When a surface Hf atom (bonded to 6 O, and to F of the adsorbate; 1.1 Å below the adsorbate-free surface's top heavy atom) beside reacted MoF6 (split into F5MoO (with O from the slab, on Hf) and F (on Hf)) on hydroxyl-covered monoclinic HfO2(001) with a bridging OH density of 7.6 × 10¹⁴ cm⁻² (coverage 0.95 per nm²) is calculated with PBEsol ΔSCF on r2SCAN+rVV10 geometries (remark: its lab check passed, but had no case like this; its calibration, in a metal, may not carry over; other products may be lower; less sure for a transition metal in a compound), the binding energy Eb of the hafnium 4f7/2 level with respect to the vacuum level of the surface without adsorbates (calibrated to one measured line) is 21.01 eV.